Simulation summary

Ba4C2N5 (No. 12) by HSE06 => calculated VBM–CBM gap 0.00 eV
TiCr2 (I4/mmm), (001) surface, slab: large by r2SCAN => adsorption energy E_ads of Cl at the r2SCAN level -2.68 eV, *OH adsorption energy ΔE from r2SCAN -1.94 eV, ΔE(Cl*) − ΔE(OH*) computed with r2SCAN -0.74 eV
hafnium nitride (Hf5N2) (No. 15) by r2SCAN => E_f -1.16 eV per atom
sodium aluminum tin phosphide (NaAlSnP2) (No. 160) by HSE06 => calculated VBM–CBM gap 1.52 eV